Q: What does LAK on r²SCAN geometries give for an In atom (bonded to 5 O; 3.78 Å from the defect) at interstitial H (charge -1; as a hydroxyl; nearest metals In at 2.5 Å, Zn at 2.7 Å, Zn at 2.7 Å, In at 3.6 Å and Ga at 3.6 Å) in low-density a-InGaZnO4 (ρ = 4.75 g/cm³) (remark: such values missed their lab check, which had only other elements; a learned potential made the glass; metals trap two of the electrons, and in HSE06 such forms are almost never as stable as charge +1; the sign means little, as η is near 1)?
A: The ¹¹⁵In quadrupolar coupling constant C_Q is -259 MHz.

Task: estimate the HSE06 on r²SCAN geometries result for an O atom (neighbours Zn at 1.85 Å (which has 3 O), Ga at 1.85 Å (4 O), Zn at 2.00 Å (4 O), Zn at 2.40 Å (4 O); 3.93 Å from the defect) at an O vacancy (charge +2; the missing O was bonded to 1 In and 3 Zn; nearest metals Zn at 2.2 Å, In at 2.3 Å, Zn at 2.3 Å, Zn at 2.9 Å and Zn at 3.7 Å) in amorphous multicomponent oxide with In, Ga and Zn cations in a mole ratio of 5:1:6 (remark: such values missed their lab check; a learned potential made the glass; includes a lasting rearrangement of the glass).
Answer: electric quadrupole coupling constant C_Q of the O-17 nucleus -3.35 MHz and η (EFG) 0.36

Q: What does LAK on r²SCAN geometries give for an O atom (bonded to 1 In and 2 Ga; 2.50 Å from the defect) at interstitial H (charge -1; as H on metal; nearest metals Ga at 1.5 Å, Ga at 2.6 Å, Ga at 2.6 Å, In at 2.9 Å and Zn at 3.2 Å) in amorphous multicomponent oxide with In, Ga and Zn cations in a mole ratio of 1:4:1 (remark: such values missed their lab check; a learned potential made the glass; usually not the lowest form at this charge; includes a lasting rearrangement of the glass)?
A: The electric quadrupole coupling constant C_Q of the O-17 nucleus is 5.21 MHz.

Q: What does TASK give for a gallium vacancy near the interface of an Al2O3 layer on the Ga-terminated GaAs(001) surface (3.2 Å into the GaAs from interface 1, the upper cation-terminated (001) face of GaAs against Al2O3, site bonded to 4 As) (remark: one site in one model; a metastable level in HSE06; includes a wider rearrangement of the stack; the defect moves or rebonds away from this site; not converged with the cell's size; the same calculation in HSE06 missed its lab check)?
A: The Fermi level position above the GaAs VBM where the stable charge state changes between +3 and +2 is 0.22 eV and the Fermi level position above the GaAs VBM where the stable charge state changes between +1 and 0 is 1.14 eV.

Q: What does LAK with a full core hole on r²SCAN geometries give for an O atom (neighbours Ga at 1.80 Å (which has 4 O), Ga at 1.92 Å (4 O), In at 2.22 Å (6 O); 3.12 Å from the defect) at an O vacancy (charge 0; the missing O was bonded to 3 Ga; nearest metals Ga at 1.5 Å, Ga at 1.6 Å, Ga at 2.6 Å, In at 3.1 Å and Ga at 3.4 Å) in amorphous ternary oxide containing indium and gallium in a mole ratio of 1 to 2 (broadening = 1 eV, energy calibrated to expt. ZnO peak) (remark: such values missed their lab check; a learned potential made the glass)?
A: The photon energy at which the O K-edge absorption cross section first reaches 0.25 Mb is 532.35 eV, the O K-edge XAS intensity-weighted average energy (IWAE, 528–548 eV) is 538.67 eV, the O K-edge XAS peak position (1st of 3 peaks) is 534.0 eV, the absorption peak position E_peak at the O K edge (peak 2 of 3) is 538.1 eV and the O K-edge XAS peak energy E_peak (3rd of 3) is 547.0 eV.

Task: estimate the ωB97X-D3(BJ) result for gaseous Fe(CO)4(NMe3) (name: tetracarbonyl(trimethylamine)iron).
Answer: zero-point vibrational energy 4.342 eV

Task: estimate the LAK on r²SCAN+rVV10 geometries result for γ-InSe (R3m) with Zn on 6.25% of the In sites (1.1×10²¹ cm⁻³) (bulk layered crystal, periodic array of neutral dopants, site beside 3 Se and 1 In (in its layer's lower half, along z), at the undoped r2SCAN+rVV10 lattice, site symmetry 3m, no spin-orbit coupling) (remark: not checked against measurements; another form is close in energy, and other methods may prefer it).
Answer: E_VBM − EF of the pure host at equal hole concentration with a homogeneous compensating background charge 0.461 eV

Q: What does r²SCAN+rVV10 give for the reaction Si-O + HF → Si-F + H-O of one molecule with one Si-O bond in a-Na2Si2O5 (at the TS for cleavage of one typical Si–O bond (length 1.64 Å, Si–O–Si angle 130°, Si center bound to 4 O, departing O to 2 Si)) (remark: a learned potential made the glass; other bonds change too; the highest of 2 saddles)?
A: The ν_imag (rest of the glass frozen) is 264 cm^-1, the distance between the attacked Si and the leaving O is 1.81 Å, the Si···F separation of the attacked centre and the guest molecule's F is 1.97 Å, the d(F_molecule–H_transferred) is 1.56 Å and the internuclear distance r from the migrating H to the leaving-group O is 1.00 Å.

Q: What does optB88-vdW on rev-vdW-DF2 geometries give for an ordered monolayer of the carboxylic acid C5H10O2 (R-COOH → RCOO* + ½ H2, R = butyl) on Ni(111) (clean surface) (coverage 4.81 molecules nm⁻², 1 per surface cell) (remark: not checked against measurements)?
A: The average reaction energy per adsorbate (uncoated surface and gas as reference, negative = favourable) is -1.39 eV.

Q: What does r²SCAN-D4//ωB97X-D3(BJ) give for the initial complex formed between RuF5 and SiCl2 in the gas phase en route to the insertion product Ru(SiCl2F)F4 (multiplicity = 4) (remark: not checked against measurements)?
A: The enthalpy change from the free reactants at 298 K is -163.5 kJ/mol.

Task: estimate the r²SCAN molecular dynamics result for one impact of a neutral 25 eV Ar atom on initially bare TiN(100), after 2.8 exchanges per nm² of N for 3 Cl (incident along the normal, aimed at a point 0.1 Å from the highest Ti atom, on a line that passes 0.10 Å from Ti at the top and 0.09 Å from N 1.9 Å below the top, slab at 0 K) (remark: one trajectory, not a mean).
Answer: max. Ar depth relative to the highest host atom (positive below, negative above) -1.32 Å, shortest distance reached between the projectile and any chlorine atom 2.43 Å, shortest distance reached between the projectile and any titanium atom 1.52 Å, highest single-atom titanium recoil energy in the target 13.36 eV, highest single-atom nitrogen recoil energy in the target 3.05 eV and highest single-atom chlorine recoil energy in the target 1.62 eV

Task: estimate the RPBE//rev-vdW-DF2 result for the reaction SiH3N(CH3)2* → N(CH3)2* + SiH3* on Si-terminated PtSi(011) (axes b < a < c) precovered with 5.1 F per nm² (simulation cell of 1.58 nm² in the surface plane) (remark: the surface itself rearranges; the layer rearranges into a higher form than its reference, and a lower one may exist).
Answer: activation energy from the adsorbed reactant 1.51 eV

Task: estimate the HSE06 on r²SCAN+rVV10 geometries result for a bilayer of GaSe-type GaInS2 (S-In-Ga-S from the bottom) on ZrS2 in AbC AccA stacking (stacking order: bottom → top, anions: uppercase, in-plane lattices: strained to match) (remark: not checked against measurements).
Answer: highest valence-band energy minus the top-side vacuum energy, at 0.21 of the way from the Γ point to the K point -6.562 eV, VBM weight on layer 1 from the bottom 24 %, VBM weight on layer 2 from the bottom 76 %, CBM at M vs. vacuum (top surface) -4.660 eV, wavefunction weight on layer 1 from the bottom at the conduction band edge Ec 99 % and wavefunction weight on layer 2 from the bottom at the conduction band edge Ec 1 %

Q: What does PBEsol on HSE06 geometries give for a substitutional Be impurity at the Si site next to a substitutional Cl impurity at the C site in 4H-silicon carbide (P6_3mc) (4H polytype, charge 0, spin 1/2, on the hexagonal site of C and the quasi-cubic site of Si, about C1 symmetry, nucleus: Cl with 3 Si at 2.21 to 2.50 Å and 1 Be at 2.23 Å, part of the defect, 2.5 Å from the atom with the most spin)?
A: The net spin within the atom's Voronoi cell is 0.020 electrons.

Task: estimate the optB88-vdW//rev-vdW-DF2 result for MoOCl4* → MoCl4* + O* on Mo(110) precovered with 7.1 CH3/nm² (simulation cell of 1.12 nm² in the surface plane) (remark: the same calculation in rev-vdW-DF2 missed its lab check on clean surfaces' barriers; the barrier may be too high, as the path starts above the reactants' lowest state; the layer rearranges into a higher form than its reference, and a lower one may exist; any barrier to entering the layer is left out).
Answer: apparent activation energy relative to the gas-phase reactant -2.14 eV

Q: What does r²SCAN on HSE06 geometries give for a substitutional La impurity at the Hf site next to a substitutional Ti impurity at the Hf site in hafnon (hafnium silicate) (charge +1, spin 1, about C1 symmetry, nucleus: O with 1 Si at 1.64 Å and 1 Hf at 2.07 Å, with the most spin)?
A: The ¹⁷O CQ is -8.32 MHz and the net spin within the atom's Voronoi cell is 0.543 electrons.